First-principles data

We ran DFT (PBE) on the (110) surface of LiH [Fm-3m] (11.4 Å film) and found that its surface energy γ is 0.7 J m⁻².

When the VMnSi<sub>4</sub>(100) surface [C2/m, no. 12] (t<sub>film</sub> = 15.1 Å) is calculated with DFT (LDA) (remark: doubtful), the density of states within about 0.2 eV of the Fermi energy is 0.670 states/eV per atom.

When the RuCuBC(010) surface [Amm2, no. 38] (t<sub>film</sub> = 3.5 Å) is calculated with DFT (PBEsol), the surface energy γ is 2.0 J m⁻².

We ran DFT (PBEsol) on the ramsdellite manganese(IV) oxide(001) surface (t<sub>film</sub> = 9.3 Å) (remark: not the ground state) and found that its ionization energy is 6.4 eV.